Simulation summary

Compound; Space group; System; Method; Remark; Result
monoclinic Ge₄SSe₃; Pm, no. 6; -3% equibiaxial strain in (001); rev-vdW-DF2; -; "strain-induced change in total energy 14.45 meV atom⁻¹; average in-plane stress (σ_xx + σ_yy)/2 (tensile > 0) -3.545 GPa"
orthorhombic Ge₂SnSe₂Te; Imm2, no. 44; [001], [100] shear strain component = +1.5%; DFT (PBEsol); -; "strain-induced change in total energy 0.776 meV atom⁻¹; shear stress 0.738 GPa"
trigonal MoSiC₂; P3m1, no. 156; (101̄0) biaxial strain, ε_∥ = +3%, ε_⊥ = 0; PET-MAD-S 1.6 (machine-learned potential); -; "strain-induced change in total energy 31.70 meV atom⁻¹; average in-plane stress (σ_xx + σ_yy)/2 (tensile > 0) 13.65 GPa"
orthorhombic VHf₂NbC₄; Pmmm, no. 47; (001) biaxial strain, ε_∥ = -3%, ε_⊥ = 0; r2SCAN meta-GGA; doubtful; strain-induced change in total energy 46.62 meV atom⁻¹
Pb₃GeSSe₂Te; -; nanosheet, uniaxially strained by +1.5% along a shortest lattice vector; PET-MAD-S 1.6 (machine-learned potential); -; "strain-induced change in total energy -1.599 meV atom⁻¹; in-plane uniaxial stress (+ tensile, − compressive) 0.336 N/m"
rhombohedral MgZnO₂; R3m, no. 160; +1.6% equibiaxial strain in (0001); DFT (PBE); -; "strain-induced change in total energy 4.616 meV atom⁻¹; average in-plane stress (σ_xx + σ_yy)/2 (tensile > 0) 3.804 GPa"
Ge3Si3N8; Pm; +0.75% biaxial strain in the (001) plane; MACE-MPA-0+D3(BJ) (machine-learned potential); -; "strain-induced change in total energy 1.555 meV atom⁻¹; average in-plane stress (σ_xx + σ_yy)/2 (tensile > 0) 2.882 GPa"
orthorhombic CoNiAl₂; Cmmm, no. 65; (001) biaxial strain, ε_∥ = +1%, ε_⊥ = 0; MEAM (force field); doubtful: it relaxed to a cell whose proportions differ from the given one's by over 8%; "strain-induced change in total energy 2.479 meV atom⁻¹; average in-plane stress (σ_xx + σ_yy)/2 (tensile > 0) 3.238 GPa"
monoclinic Nb₃WNi₄Si₄; Pm, no. 6; -2.4% equibiaxial strain in (001); PET-MAD-S 1.6 (machine-learned potential); -; "strain-induced change in total energy 17.72 meV atom⁻¹; average in-plane stress (σ_xx + σ_yy)/2 (tensile > 0) -9.288 GPa"
WMoO6; P4cc; +1% biaxial strain in the (001) plane; r2SCAN meta-GGA; doubtful: it includes the strain energy of another functional's geometry; strain-induced change in total energy 1.918 meV atom⁻¹
trigonal Al₂NP; P3m1, no. 156; -2.25% equibiaxial strain in (101̄0); DFT (PBE); -; "strain-induced change in total energy 11.78 meV atom⁻¹; average in-plane stress (σ_xx + σ_yy)/2 (tensile > 0) -5.554 GPa"
baddeleyite-type TaNO; -; +1.5% [100] uniaxial strain, lateral dimensions fixed; PET-MAD-S 1.6 (machine-learned potential); -; "strain-induced change in total energy 3.375 meV atom⁻¹; axial stress under uniaxial loading (tensile positive) 6.675 GPa"
In₃GaTe₂Se₂; -; nanosheet, uniaxial strain ε_yy = -2%, y in-plane and ⊥ shortest lattice vector; DFT (PBEsol); -; "strain-induced change in total energy 2.403 meV atom⁻¹; in-plane uniaxial stress (+ tensile, − compressive) -0.945 N/m"
cubic Co₃O₄; -; -2.25% equibiaxial strain in (111); DFT (PBEsol); "not the ground state; doubtful"; strain-induced change in total energy 10.70 meV atom⁻¹
In3GaN4; P3m1; -1% biaxial strain in the (0001) plane; GFN1-xTB (tight binding); -; "strain-induced change in total energy 1.448 meV atom⁻¹; average in-plane stress (σ_xx + σ_yy)/2 (tensile > 0) -1.460 GPa"
orthorhombic SbGa₂P₂As; Imm2, no. 44; -2% equibiaxial strain in (100); PET-OMAD-S (machine-learned potential); -; "strain-induced change in total energy 7.308 meV atom⁻¹; average in-plane stress (σ_xx + σ_yy)/2 (tensile > 0) -2.661 GPa"
trigonal WSSe; P3̄m1, no. 164; -2.4% equibiaxial strain in (0001); PBE+D3(BJ); -; "strain-induced change in total energy 19.04 meV atom⁻¹; average in-plane stress (σ_xx + σ_yy)/2 (tensile > 0) -7.019 GPa"
Mg3ZnO4; Cmmm; -2.4% uniaxial strain along [010]; rigid-ion Morse (force field); -; "strain-induced change in total energy 4.605 meV atom⁻¹; axial stress under uniaxial loading (tensile positive) -6.834 GPa"
rhombohedral CoNi₂Cu₂; R3m, no. 160; -1.5% equibiaxial strain in (0001); EAM (force field); -; "strain-induced change in total energy 5.827 meV atom⁻¹; average in-plane stress (σ_xx + σ_yy)/2 (tensile > 0) -5.751 GPa"
rhombohedral Ga₂Al₃PSb₄; R3m, no. 160; (0001) biaxial strain, ε_∥ = +2%, ε_⊥ = 0; PET-OMat-S (machine-learned potential); -; "strain-induced change in total energy 8.321 meV atom⁻¹; average in-plane stress (σ_xx + σ_yy)/2 (tensile > 0) 2.281 GPa"
shandite Co₃Sn₂S₂; -; +0.5% equibiaxial strain in (0001); MACE-MPA-0 (machine-learned potential); -; "strain-induced change in total energy 0.518 meV atom⁻¹; average in-plane stress (σ_xx + σ_yy)/2 (tensile > 0) 1.056 GPa"
SnGe3Si8; P3m1; +2.4% biaxial strain in the (0001) plane; DFT (PBEsol); -; "strain-induced change in total energy 13.44 meV atom⁻¹; average in-plane stress (σ_xx + σ_yy)/2 (tensile > 0) 4.055 GPa"
orthorhombic Mo₂Se₃Te; Imm2, no. 44; -1.5% equibiaxial strain in (010); r2SCAN+D3(BJ); -; "strain-induced change in total energy 6.674 meV atom⁻¹; average in-plane stress (σ_xx + σ_yy)/2 (tensile > 0) -3.212 GPa"
orthorhombic YSc₂In₂N₅; Imm2, no. 44; -0.8% equibiaxial strain in (001); r2SCAN meta-GGA; -; "strain-induced change in total energy 2.061 meV atom⁻¹; average in-plane stress (σ_xx + σ_yy)/2 (tensile > 0) -3.332 GPa"